LDA+U predicts that K2AgFeF6 [Fm-3m] (+2% uniaxial strain along [111]) (remark: not the ground state; doubtful) has an electron effective mass of 7.78 electron masses.
PBE+D3(BJ) predicts that ordered W0.5Mo0.5S2 [Pm, No. 6] (biaxially strained by +0.75% in the (001) plane) (remark: doubtful) has an electron effective mass of 0.64 electron masses.
PBE+D3(BJ) predicts that Li5SbO [F-43m, No. 216] (lattice fixed to that of Li5BiO) has an electron effective mass of 0.10 electron masses.
DFT (PBEsol) predicts that SrSi6N8 [Imm2, No. 44] (remark: doubtful: the result may have an error that comes from the set-up or the analysis) has an electron effective mass of 1.58 electron masses.
DFT (PBE) predicts that Ti3Pt3Ge2Si [I-4m2, No. 119] (+4.5% biaxial strain in (001), no Poisson relaxation) (remark: doubtful) has an electron effective mass of 0.56 electron masses.
r2SCAN meta-GGA predicts that cubic cesium tin bromide [Pm-3m, No. 221] has an electron effective mass of 0.13 electron masses.
PBE+rVV10L gives Ge3Hf3N8 [Pm] an electron effective mass of 0.40 electron masses.
DFT-LDA predicts that InScO3 [P3m1, No. 156] (lattice fixed to that of LuScO3) has an electron effective mass of 0.34 electron masses.
DFT (PBEsol) gives BaSrTi2O6 [P4/mmm] an electron effective mass of 0.55 electron masses.
DFT (PBE) gives La2PbTiO6 [I4/m, No. 87] an electron effective mass of 1.16 electron masses.
vdW-DF-cx predicts that GeBi2As2I2 [R-3m, No. 166] (remark: doubtful: the gap is so narrow that the bands may be inverted) has an electron effective mass of 0.13 electron masses.
mBJ predicts that ordered InAl0.5Ga0.5Te3 [P1, No. 1] has an electron effective mass of 0.27 electron masses.
r2SCAN meta-GGA predicts that ordered W0.75Mo0.25O3 [I4mm, No. 107] (remark: doubtful) has an electron effective mass of 0.27 electron masses.
DFT (PBE) gives Bi2ZrWO8 [C2, No. 5] (remark: doubtful) an electron effective mass of 0.84 electron masses.
r2SCAN meta-GGA gives KCaCO3F [P-6m2] (+1% biaxial strain in the (0001) plane) an electron effective mass of 0.61 electron masses.
GLLB-SC predicts that NaGaTe2 [I-42d, No. 122] has an electron effective mass of 0.30 electron masses.
r2SCAN meta-GGA predicts that HfSn3O8 [I-42m, No. 121] (under 5 GPa pressure) has an electron effective mass of 0.26 electron masses.
GLLB-SC predicts that Ta3VO10 [Pm] (+1% biaxial strain in the (001) plane) (remark: doubtful) has an electron effective mass of 3.28 electron masses.
LAK gives GaAl5N6 [Amm2, No. 38] an electron effective mass of 0.33 electron masses.
LAK gives ordered Sn0.125Si0.875C [Cm, No. 8] (shear strain of +3% between the [001] and [010] directions) an electron effective mass of 0.37 electron masses.
DFT-LDA predicts that thortveitite-type zinc pyrovanadate (uniaxially strained by -2.4% along [100]) has an electron effective mass of 1.32 electron masses.
DFT (PBEsol) gives ordered Ge1.5Si1.5N4 [P-6, No. 174] an electron effective mass of 0.36 electron masses.
DFT (PBE) gives AgTe [Pnma] (-1.2% biaxial strain in the (001) plane) an electron effective mass of 0.17 electron masses.
r2SCAN meta-GGA gives Y3AlO6 [R-3, No. 148] an electron effective mass of 2.05 electron masses.